First-principles data

Sn on Si's site next to interstitial H in α-quartz SiO2 (P3221) (charge +1, atom: O with 1 H at 1.00 Å, 1 Si at 1.71 Å and 1 Sn at 2.09 Å, 1.0 Å from the defect) was studied in r2SCAN ΔSCF (remark: such values missed their lab check), where its O 1s core-level shift (CLS) referenced to the ideal bulk crystal equals 3.04 eV, its initial-state component of the oxygen 1s XPS chemical shift, referenced to the defect-free host equals 3.27 eV and its core-hole screening component of the oxygen 1s XPS chemical shift vs. the defect-free crystal equals -0.23 eV.

The reaction Ge2H6(g) + H* → GeH3* + GeH4(g) (exchange with a surface group; the molecule's Ge atom gives one of its own H atoms to the leaving group, and takes the surface's) at a surface Si atom on H-terminated Si$_{0.5}$Ge$_{0.5}$(001)-(2×1), pseudomorphically strained to Si (−2.0%) (in-plane supercell area 2.36 nm²) was studied in transition-state theory on ωB97M-V//r2SCAN+rVV10 with a CCSD(T) cluster correction (remark: not checked against measurements; a lower path may exist; one random arrangement of the alloy), where its log10 of the rate in s⁻¹ per unoccupied site for gas-phase reactant at 1 Torr crossing the barrier at 400 °C equals -8.7, its log10 of the rate in s⁻¹ per unoccupied site for gas-phase reactant at 1 Torr crossing the barrier at 600 °C equals -6.0, its log10 of the rate in s⁻¹ per unoccupied site for gas-phase reactant at 1 Torr crossing the barrier at 800 °C equals -4.3, its log10 of the rate in s⁻¹ per unoccupied site for gas-phase reactant at 1 Torr crossing the barrier at 1000 °C equals -3.1, its lg(k/s⁻¹), adsorbed state → TS, at 400 °C equals -1.0 and its lg(k/s⁻¹), adsorbed state → TS, at 600 °C equals 2.3.